Relaxed structures from a DFT study of CO adsorbed on bare Ni(100)

They can include metastable forms and reference structures, such as a clean host or a free molecule. Learned potentials proposed many of the starting structures, and made any amorphous part.

A slab (CNi64O, net moment 47 μB), relaxed in r2SCAN+rVV10 with the first 32 atoms held:
66
Lattice="9.8011 0 0 0 9.8011 0 0 0 22" pbc="T T F"
Ni 1.225 1.225 5
Ni 3.675 1.225 5
Ni 6.126 1.225 5
Ni 8.576 1.225 5
Ni 1.225 3.675 5
Ni 3.675 3.675 5
Ni 6.126 3.675 5
Ni 8.576 3.675 5
Ni 1.225 6.126 5
Ni 3.675 6.126 5
Ni 6.126 6.126 5
Ni 8.576 6.126 5
Ni 1.225 8.576 5
Ni 3.675 8.576 5
Ni 6.126 8.576 5
Ni 8.576 8.576 5
Ni 0 0 6.733
Ni 2.45 0 6.733
Ni 4.901 0 6.733
Ni 7.351 0 6.733
Ni 0 2.45 6.733
Ni 2.45 2.45 6.733
Ni 4.901 2.45 6.733
Ni 7.351 2.45 6.733
Ni 0 4.901 6.733
Ni 2.45 4.901 6.733
Ni 4.901 4.901 6.733
Ni 7.351 4.901 6.733
Ni 0 7.351 6.733
Ni 2.45 7.351 6.733
Ni 4.901 7.351 6.733
Ni 7.351 7.351 6.733
Ni 8.576 1.225 8.445
Ni 1.227 1.225 8.488
Ni 3.676 1.225 8.498
Ni 6.124 1.225 8.488
Ni 1.222 3.672 8.5
Ni 3.675 3.675 8.503
Ni 6.129 3.672 8.5
Ni 8.576 3.677 8.487
Ni 1.225 6.126 8.504
Ni 3.676 6.126 8.506
Ni 6.126 6.126 8.504
Ni 8.576 6.126 8.498
Ni 1.222 8.579 8.5
Ni 3.675 8.576 8.503
Ni 6.129 8.579 8.5
Ni 8.576 8.574 8.488
Ni 2.445 0.006 10.163
Ni 4.906 0.006 10.163
Ni 7.371 0.02 10.209
Ni 9.781 0.02 10.209
Ni 2.445 2.445 10.162
Ni 4.906 2.445 10.162
Ni 7.371 2.43 10.208
Ni 9.781 2.43 10.208
Ni 2.444 4.894 10.165
Ni 4.907 4.894 10.165
Ni 7.356 4.895 10.163
Ni 9.796 4.895 10.163
Ni 2.444 7.358 10.165
Ni 4.907 7.358 10.165
Ni 7.357 7.356 10.163
Ni 9.796 7.356 10.163
C 8.576 1.225 11.303
O 8.576 1.226 12.5

A slab (CNi64O, net moment 39.6 μB), relaxed in rev-vdW-DF2 with the first 32 atoms held:
66
Lattice="9.8913 0 0 0 9.8913 0 0 0 22.2024" pbc="T T F"
Ni 1.236 1.236 5.046
Ni 3.709 1.236 5.046
Ni 6.182 1.236 5.046
Ni 8.655 1.236 5.046
Ni 1.236 3.709 5.046
Ni 3.709 3.709 5.046
Ni 6.182 3.709 5.046
Ni 8.655 3.709 5.046
Ni 1.236 6.182 5.046
Ni 3.709 6.182 5.046
Ni 6.182 6.182 5.046
Ni 8.655 6.182 5.046
Ni 1.236 8.655 5.046
Ni 3.709 8.655 5.046
Ni 6.182 8.655 5.046
Ni 8.655 8.655 5.046
Ni 0 0 6.795
Ni 2.473 0 6.795
Ni 4.946 0 6.795
Ni 7.419 0 6.795
Ni 0 2.473 6.795
Ni 2.473 2.473 6.795
Ni 4.946 2.473 6.795
Ni 7.419 2.473 6.795
Ni 0 4.946 6.795
Ni 2.473 4.946 6.795
Ni 4.946 4.946 6.795
Ni 7.419 4.946 6.795
Ni 0 7.419 6.795
Ni 2.473 7.419 6.795
Ni 4.946 7.419 6.795
Ni 7.419 7.419 6.795
Ni 8.655 1.236 8.519
Ni 1.239 1.236 8.561
Ni 3.709 1.236 8.566
Ni 6.179 1.236 8.561
Ni 1.23 3.703 8.569
Ni 3.709 3.708 8.566
Ni 6.188 3.703 8.569
Ni 8.655 3.712 8.561
Ni 1.235 6.182 8.567
Ni 3.709 6.182 8.567
Ni 6.183 6.182 8.567
Ni 8.655 6.182 8.566
Ni 1.23 8.661 8.57
Ni 3.709 8.656 8.566
Ni 6.188 8.661 8.57
Ni 8.655 8.652 8.561
Ni 2.471 0.002 10.257
Ni 4.948 0.002 10.257
Ni 7.438 0.02 10.304
Ni 9.872 0.019 10.304
Ni 2.471 2.471 10.256
Ni 4.948 2.471 10.256
Ni 7.438 2.454 10.303
Ni 9.872 2.453 10.303
Ni 2.47 4.942 10.257
Ni 4.949 4.942 10.257
Ni 7.42 4.943 10.257
Ni 9.89 4.943 10.257
Ni 2.47 7.422 10.257
Ni 4.949 7.422 10.257
Ni 7.42 7.421 10.257
Ni 9.89 7.421 10.257
C 8.655 1.236 11.384
O 8.655 1.237 12.59

A slab (CNi64O, net moment 39.4 μB), relaxed in vdW-DF2 with the first 32 atoms held:
66
Lattice="10.2343 0 0 0 10.2343 0 0 0 22.9724" pbc="T T F"
Ni 1.279 1.279 5.221
Ni 3.837 1.279 5.221
Ni 6.397 1.279 5.221
Ni 8.955 1.279 5.221
Ni 1.279 3.837 5.221
Ni 3.837 3.837 5.221
Ni 6.397 3.837 5.221
Ni 8.955 3.837 5.221
Ni 1.279 6.397 5.221
Ni 3.837 6.397 5.221
Ni 6.397 6.397 5.221
Ni 8.955 6.397 5.221
Ni 1.279 8.955 5.221
Ni 3.837 8.955 5.221
Ni 6.397 8.955 5.221
Ni 8.955 8.955 5.221
Ni 0 0 7.031
Ni 2.558 0 7.031
Ni 5.118 0 7.031
Ni 7.676 0 7.031
Ni 0 2.558 7.031
Ni 2.558 2.558 7.031
Ni 5.118 2.558 7.031
Ni 7.676 2.558 7.031
Ni 0 5.118 7.031
Ni 2.558 5.118 7.031
Ni 5.118 5.118 7.031
Ni 7.676 5.118 7.031
Ni 0 7.676 7.031
Ni 2.558 7.676 7.031
Ni 5.118 7.676 7.031
Ni 7.676 7.676 7.031
Ni 8.955 1.279 8.799
Ni 1.281 1.279 8.859
Ni 3.838 1.279 8.865
Ni 6.395 1.279 8.859
Ni 1.27 3.829 8.873
Ni 3.838 3.836 8.865
Ni 6.405 3.829 8.873
Ni 8.955 3.84 8.859
Ni 1.278 6.397 8.866
Ni 3.838 6.397 8.866
Ni 6.398 6.397 8.866
Ni 8.955 6.396 8.866
Ni 1.271 8.964 8.873
Ni 3.838 8.957 8.865
Ni 6.405 8.964 8.873
Ni 8.955 8.953 8.859
Ni 2.554 0.003 10.607
Ni 5.122 0.003 10.607
Ni 2.554 2.556 10.607
Ni 5.122 2.556 10.607
Ni 2.555 5.113 10.607
Ni 5.121 5.113 10.607
Ni 7.678 5.112 10.607
Ni 10.232 5.112 10.607
Ni 2.555 7.68 10.608
Ni 5.121 7.68 10.608
Ni 7.678 7.68 10.607
Ni 10.232 7.68 10.608
Ni 7.7 0.025 10.662
Ni 10.21 0.024 10.662
Ni 7.7 2.534 10.662
Ni 10.21 2.534 10.662
C 8.956 1.279 11.817
O 8.955 1.28 13.018

A slab (CNi64O, net moment 41.8 μB), relaxed in RPBE with the first 32 atoms held:
66
Lattice="10.0491 0 0 0 10.0491 0 0 0 22.5566" pbc="T T F"
Ni 1.256 1.256 5.127
Ni 3.768 1.256 5.127
Ni 6.281 1.256 5.127
Ni 8.793 1.256 5.127
Ni 1.256 3.768 5.127
Ni 3.768 3.768 5.127
Ni 6.281 3.768 5.127
Ni 8.793 3.768 5.127
Ni 1.256 6.281 5.127
Ni 3.768 6.281 5.127
Ni 6.281 6.281 5.127
Ni 8.793 6.281 5.127
Ni 1.256 8.793 5.127
Ni 3.768 8.793 5.127
Ni 6.281 8.793 5.127
Ni 8.793 8.793 5.127
Ni 0 0 6.903
Ni 2.512 0 6.903
Ni 5.025 0 6.903
Ni 7.537 0 6.903
Ni 0 2.512 6.903
Ni 2.512 2.512 6.903
Ni 5.025 2.512 6.903
Ni 7.537 2.512 6.903
Ni 0 5.025 6.903
Ni 2.512 5.025 6.903
Ni 5.025 5.025 6.903
Ni 7.537 5.025 6.903
Ni 0 7.537 6.903
Ni 2.512 7.537 6.903
Ni 5.025 7.537 6.903
Ni 7.537 7.537 6.903
Ni 1.258 1.256 8.7
Ni 3.769 1.256 8.704
Ni 6.279 1.256 8.699
Ni 8.793 1.256 8.65
Ni 1.249 3.761 8.709
Ni 3.768 3.767 8.704
Ni 6.288 3.761 8.709
Ni 8.793 3.77 8.699
Ni 1.255 6.281 8.705
Ni 3.769 6.281 8.705
Ni 6.282 6.281 8.705
Ni 8.793 6.281 8.704
Ni 1.249 8.8 8.71
Ni 3.768 8.794 8.704
Ni 6.288 8.8 8.71
Ni 8.793 8.791 8.7
Ni 2.51 0.002 10.412
Ni 5.027 0.002 10.412
Ni 2.51 2.51 10.411
Ni 5.027 2.51 10.411
Ni 2.509 5.021 10.413
Ni 5.028 5.021 10.413
Ni 7.539 5.022 10.412
Ni 10.047 5.022 10.412
Ni 2.509 7.54 10.413
Ni 5.028 7.54 10.413
Ni 7.539 7.54 10.412
Ni 10.047 7.539 10.412
Ni 7.564 0.027 10.467
Ni 10.022 0.027 10.467
Ni 7.564 2.485 10.467
Ni 10.022 2.485 10.467
C 8.793 1.256 11.567
O 8.793 1.257 12.779
